* V₈W₃Al [R3m, no. 160]: r2SCAN meta-GGA density of states at the Fermi level 0.93 per eV per atom